GGA-PBEsol predicts that CdHg2S3 [Cc, #9] has an atomic volume of 25.1 Å^3/atom.
SevenNet-l3i5 (machine-learned potential) gives K4CuAgSb2 [C2/m] an atomic volume of 34.2 Å^3/atom.
PET-OMat-S (machine-learned potential) gives ZrVMo2N4 [P2/m, #10] an atomic volume of 10.3 Å^3/atom.
PET-MAD-S 1.6 (machine-learned potential) predicts that Cu2GaBSe2S2 [Ama2, #40] has an atomic volume of 17.9 Å^3/atom.